DFT results

| Compound | Symmetry | System | Functional | Remark | Result |
|---|---|---|---|---|---|
| Co3Al3Si | R-3m | Ga substituting for Si, 1 in 4 | HSEsol | doubtful | net μ_spin per cell 6.179 Bohr magnetons |
| Ba3NiSb2O9 | P-3m1 | neutral V_{Sb} defect, 30-atom cell | r2SCAN+rVV10 | doubtful: the run may have ended in a false, metastable or unconverged electronic or spin state | net μ_spin per cell 5 Bohr magnetons; largest local spin magnetic moment μ_spin 1.906 Bohr magnetons |
| CaCr2HfO6 | R3 | neutral V_{O} defect (4-fold site), 40-atom cell | DFT (PBEsol) | - | net μ_spin per cell 0.000 Bohr magnetons; largest local spin magnetic moment μ_spin 2.587 Bohr magnetons |
| ordered In0.75Ga0.25P | Pm | Ru_{Ga} defect, 1 in 4 | r2SCAN meta-GGA | - | net μ_spin per cell 0.926 Bohr magnetons; largest local spin magnetic moment μ_spin 0.386 Bohr magnetons |
| CoVO4 | C2/m | Sn_{V} defect, 1 in 6 | r2SCAN+rVV10 | doubtful: the run may have ended in a false, metastable or unconverged electronic or spin state | net μ_spin per cell 5 Bohr magnetons; largest local spin magnetic moment μ_spin 2.096 Bohr magnetons |
| tungsten trioxide | P-421m | Ir_{W} defect, 1 in 8 | optB88-vdW | doubtful: the moment doesn't fit the electron count, so bands are partly filled on this k-mesh | net μ_spin per cell 2.347 Bohr magnetons; largest local spin magnetic moment μ_spin 0.902 Bohr magnetons |
| HgZn2S2Se | P3m1 | Ag_{Hg} defect, 1 in 4 | TASK | doubtful: the moment doesn't fit the electron count, so bands are partly filled on this k-mesh | net μ_spin per cell 0.560 Bohr magnetons; largest local spin magnetic moment μ_spin 0.097 Bohr magnetons |
| ZrS3 | P21/m | Ag substituting for Zr, 25% Ag | r2SCAN meta-GGA | doubtful: the moment doesn't fit the electron count, so bands are partly filled on this k-mesh | net μ_spin per cell 0.567 Bohr magnetons; largest local spin magnetic moment μ_spin 0.109 Bohr magnetons |
| ScMnRh2 | Fm-3m | Au substituting for Rh, 1 in 16 | HSE06 hybrid DFT | doubtful | net μ_spin per cell 38.79 Bohr magnetons |
| ordered Mg0.375Cd0.625S | R3m | neutral V_{Mg} defect (site 2 of 3), 48-atom cell | PBEsol+SOC | doubtful: the moment doesn't fit the electron count, so bands are partly filled on this k-mesh | net μ_spin per cell 1.592 Bohr magnetons; largest local spin magnetic moment μ_spin 0.262 Bohr magnetons; max. abs. orbital moment on a single atom 0.006 Bohr magnetons |
| β-gallium selenide | P63/mmc | Ta_{Se} defect, 1 in 16 | RS-DDH | - | net μ_spin per cell 1 Bohr magnetons; largest local spin magnetic moment μ_spin 0.551 Bohr magnetons |
| Cd5ZnS3Se3 | R3 | Bi_{Se} defect (site 3 of 3), 1 in 12 | r2SCAN meta-GGA | - | net μ_spin per cell 1 Bohr magnetons; largest local spin magnetic moment μ_spin 0.277 Bohr magnetons |
| MgMoN2 | P63/mmc | Er substituting for Mo, 1 in 8 | mBEEF | doubtful | net μ_spin per cell 3.599 Bohr magnetons; largest local spin magnetic moment μ_spin 2.706 Bohr magnetons |
| RbInW2O8 | P-3m1 | P_{O} defect (1-fold site), 4.17% P | HLE17 | - | net μ_spin per cell 1 Bohr magnetons; largest local spin magnetic moment μ_spin 0.476 Bohr magnetons |
| KNa2NiO2 | I4/mmm | Sn_{Ni} defect, 1 in 5 | r2SCAN meta-GGA | doubtful: two programs disagree under PBEsol | net μ_spin per cell 5 Bohr magnetons |
| MgSe | P42/mnm | As substituting for Se, 1 in 16 | MS2 | - | net μ_spin per cell 1 Bohr magnetons; largest local spin magnetic moment μ_spin 0.326 Bohr magnetons |
| KCr5Se8 | C2/m | neutral Se interstitial, 28-atom cell | DFT-LDA | - | net μ_spin per cell 30 Bohr magnetons; largest local spin magnetic moment μ_spin 3.390 Bohr magnetons |
| zinc-blende cadmium sulfide | F-43m | Ir_{Cd} defect, 1 in 16 | r2SCAN meta-GGA | - | net μ_spin per cell 3 Bohr magnetons; largest local spin magnetic moment μ_spin 1.589 Bohr magnetons |
| ordered In0.5Al0.5N | Pmn21 | neutral V_{N} defect (site 2 of 4), 32-atom cell | r2SCAN meta-GGA | doubtful | net μ_spin per cell 0.250 Bohr magnetons; largest local spin magnetic moment μ_spin 0.023 Bohr magnetons |
| Mg8O2AsS5 | Cm | far pair | r2SCAN+D3(BJ)-ATM | - | net μ_spin per cell 2 Bohr magnetons; largest local spin magnetic moment μ_spin 0.462 Bohr magnetons; defect pairing energy (negative when pairing is favourable) 0.072 eV |
| Sc2ZnO4 | R3m | neutral V_{Sc} defect (6-fold site), 28-atom cell | TASK | - | net μ_spin per cell 3.002 Bohr magnetons; largest local spin magnetic moment μ_spin 0.727 Bohr magnetons |
| Mg2Zn4S5Se | Cm | In substituting for Zn (site 2 of 4), 1 in 12 | M06-SX | doubtful | net μ_spin per cell 1 Bohr magnetons |
| YInSe3 | P3m1 | Sb_{Se} defect (next to 1 In), 1 in 27 | HSE06+D3(BJ) | - | net μ_spin per cell 1 Bohr magnetons; largest local spin magnetic moment μ_spin 0.452 Bohr magnetons |
| hexagonal barium titanate | P63/mmc | Bi_{Ti} defect (site 1 of 2), 1 in 6 | DFT (PBEsol) | - | net μ_spin per cell 0.959 Bohr magnetons; largest local spin magnetic moment μ_spin 0.147 Bohr magnetons |
| BeCd4Se5 | I-4 | As_{Se} defect (next to 4 Cd), 1 in 15 | AM05 | doubtful: the moment doesn't fit the electron count, so bands are partly filled on this k-mesh | net μ_spin per cell 0.773 Bohr magnetons; largest local spin magnetic moment μ_spin 0.157 Bohr magnetons |
| iron vanadate | I-4m2 | Zr_{V} defect, 1 in 4 | r2SCAN meta-GGA | doubtful: the cell isn't fully relaxed | net μ_spin per cell 0.142 Bohr magnetons; largest local spin magnetic moment μ_spin 3.612 Bohr magnetons |
| ordered Cd0.4Zn0.6S | Cm | Sb_{S} defect (next to 4 Zn), 1 in 15 | DFT-LDA | doubtful | net μ_spin per cell 0.274 Bohr magnetons; largest local spin magnetic moment μ_spin 0.108 Bohr magnetons |
| zinc gallate spinel | - | Re_{Ga} defect, 25% Re | r2SCAN meta-GGA | doubtful: the moment doesn't fit the electron count, so bands are partly filled on this k-mesh | net μ_spin per cell 2.139 Bohr magnetons; largest local spin magnetic moment μ_spin 1.308 Bohr magnetons |
| Ti2CrTa3C6 | P-1 | Si_{C} defect (next to 2 Cr, 3 Ta and 1 Ti), 1 in 12 | HISS | - | net μ_spin per cell 2.069 Bohr magnetons; largest local spin magnetic moment μ_spin 1.528 Bohr magnetons |
| ZrSiO4 | I41/amd | V substituting for Si, 1 in 8 | r2SCAN meta-GGA | - | net μ_spin per cell 1 Bohr magnetons; largest local spin magnetic moment μ_spin 0.760 Bohr magnetons |
| Ruddlesden-Popper Ba2ZrO4 | - | P_{O} defect (next to 2 Zr), 1 in 20 | r2SCAN meta-GGA | - | net μ_spin per cell 1 Bohr magnetons; largest local spin magnetic moment μ_spin 0.459 Bohr magnetons |
| RbKAuAs | Ama2 | Cd_{Au} defect, 1 in 8 | N12 | doubtful | net μ_spin per cell 0.232 Bohr magnetons; largest local spin magnetic moment μ_spin 0.015 Bohr magnetons |